4H-SiC covered by a-DyYO₃; dielectric-dependent PBE0 (remark: a learned potential made the glass; 4f levels left out); calculated band-gap energy of the gate insulator 5.49 eV
GaN covered by a-SrO; dielectric-dependent PBE0 (remark: a learned potential made the glass); calculated band-gap energy of the gate insulator 4.12 eV
amorphous Mg0.8Tb0.2O0.67N0.29 on 4H-SiC; dielectric-dependent PBE0 (remark: a learned potential made the glass; 4f levels left out); calculated band-gap energy of the gate insulator 3.20 eV
GaN covered by a-Hf₀.₇Sc₀.₃O₁.₃₅N₀.₃₄; dielectric-dependent PBE0 (remark: a learned potential made the glass); calculated band-gap energy of the gate insulator 4.58 eV
4H-SiC covered by a-Sm₀.₇Zn₀.₃O₁.₃₅; dielectric-dependent PBE0 (remark: a learned potential made the glass; 4f levels left out); calculated band-gap energy of the gate insulator 4.78 eV
GaN covered by a-P₀.₈La₀.₂O₂.₃; dielectric-dependent PBE0 (remark: a learned potential made the glass); calculated band-gap energy of the gate insulator 9.03 eV
GaN covered by a-Mg₀.₉Hf₀.₁O₁.₁; dielectric-dependent PBE0 (remark: a learned potential made the glass); calculated band-gap energy of the gate insulator 5.85 eV
amorphous MgSiO3 on 4H-SiC; dielectric-dependent PBE0 (remark: a learned potential made the glass); calculated band-gap energy of the gate insulator 7.86 eV
4H-SiC covered by a-Sc₂Ti₂O₇; dielectric-dependent PBE0 (remark: a learned potential made the glass); calculated band-gap energy of the gate insulator 5.09 eV
4H-SiC covered by a-Ca₀.₅Zr₀.₅O₁.₀₉N₀.₂₇; dielectric-dependent PBE0 (remark: a learned potential made the glass); calculated band-gap energy of the gate insulator 4.54 eV
4H-SiC covered by a-Y₀.₇In₀.₃O₁.₅; dielectric-dependent PBE0 (remark: a learned potential made the glass); calculated band-gap energy of the gate insulator 4.62 eV
4H-SiC covered by a-Si₀.₉Ca₀.₁O₁.₉; dielectric-dependent PBE0 (remark: a learned potential made the glass); calculated band-gap energy of the gate insulator 8.66 eV